DFT results

We ran r2SCAN+D3(BJ) on trigonal W2VS5Te (P3m1) and found that its electronic DOS in a window of about ±0.2 eV centered on the Fermi energy is 0.168 states/eV per atom, its degree of spin polarisation around EF is -61.74 %, its Hill shear modulus is 37.20 GPa, its VRH-averaged elastic modulus E is 90.68 GPa, its C11 is 209.6 GPa and its C12 is 43.34 GPa.
We ran r2SCAN on Al5Ga2P6As (R3m) and found that its electron effective mass m* is 0.34 m_e.
When trigonal Mo2Re2S3Te5 (P3m1) (under 0.5 GPa) is calculated with HSE06, the electronic DOS in a window of about ±0.4 eV centered on the Fermi energy is 0.215 states/eV per atom, the degree of spin polarisation around EF is 47.17 % and the highest spin moment of any atom is 0.804 Bohr magnetons.
We ran PET-OMat-S (machine-learned potential) on cubic TaAl (Pm-3m) and found that its V/N is 17 A^3/atom.
When tetragonal LiNaAl2Se4 (I-42m) (at the lattice parameters of LiAgAl2Se4) is calculated with PBEsol, the computed bandgap energy is 2.0 eV.
We ran HSE06 on rhombohedral Ti4Ir3 (R-3) and found that its computed bandgap energy is 0.0 eV.
When tetragonal Fe2GaSi (P4/mmm) is calculated with MACE-MPA-0 (machine-learned potential), the bulk modulus is 190 GPa.
We ran PBEsol on monoclinic Co2NiCu (P2_1/m) and found that its E_form is 0.1 eV per atom.
When monoclinic In2NbSbO8 (P2) is calculated with LDA, the computed bandgap energy is 2.6 eV.
When trigonal Pb4Zn2Se5Te (P3m1) (at the lattice parameters of Cd4Zn2Se5Te) is calculated with PBEsol, the electronic DOS in a window of about ±0.4 eV centered on the Fermi energy is 0.195 states/eV per atom.
When monoclinic La4As2SSe2 (C2/m) is calculated with TASK, the electronic DOS in a window of about ±0.2 eV centered on the Fermi energy is 0.164 states/eV per atom.
We ran PBEsol+DMFT on trigonal TaMoSi2C4 (P3m1) (P3m1 site ordering, fraction of unlike pairs = 40%) and found that its largest lasting magnetic moment of any d shell in the paramagnetic regime is 0.201 Bohr magnetons, its highest instantaneous on-site magnetic moment of the d electrons is 1.762 Bohr magnetons and its mass enhancement m*/m is 1.081.
We ran PBEsol on orthorhombic V3C (Cmcm) and found that its E_form is -0.4 eV per atom.
When YRuIr (Imma) is calculated with r2SCAN, the lattice parameter a is 5.161 Å, the b-axis length is 5.410 Å, the c-axis length is 7.643 Å, the crystal density is 11.89 g/cm^3, the average distance from each atom to its closest neighbor is 2.771 Å and the min. Ru–1NN distance is 2.581 Å.
We ran r2SCAN on orthorhombic NaTbO2 (Imma) (remark: doubtful: it includes the strain energy of another functional's geometry) and found that its configurational energy (R-3m ordering taken as zero) is 92.30 meV/atom.
When BePbHgSe3 (Cm) (on the lattice of BeCdHgSe3) is calculated with HSE06, the average distance from each atom to its closest neighbor is 2.343 Å and the mean Pb-site bond distance (CN = 4) is 2.861 Å.